Simulation summary

Task: estimate the HSE06 result for Ga2Al2SeS5 (Pmc21).
Answer: calculated least direct gap 3.34 eV

Q: What does HSE06 give for Cs3Sc(AsO4)2 (P-3m1, No. 164)?
A: The calculated least direct gap is 6.04 eV.